Calculated properties

Calculations on the band of the bend of SiH bonded to three Si (16 modes per cell) on Si(100)-(2×1), with one H on each dimer atom (1.2 nm² cell) with rev-vdW-DF2 (remark: not checked against measurements) yield an IR band intensity per simulation cell (electric field along the surface normal) of 1.6 km/mol. With DFT-PBEsol, we obtain for the band of the umbrella of CH3 bonded to N (mixed with the antisymmetric deformation of CH3 bonded to N; 4 modes per cell) at the reacting site before the step O-H* + O-Hf(C5H5)(NMe2)2* → (O)2Hf(C5H5)(NMe2)* + HNMe2 (earlier: HfCp(NMe2)3 binds at O-H and loses NMe2 as HNMe2) on amorphous SiO2 with 4.1 OH per nm² (1.5 nm² cell) (remark: not checked against measurements; one small patch, and a learned potential made the glass; rough, from few k-points) an in-plane IR intensity per cell (x + y) of 27 km/mol.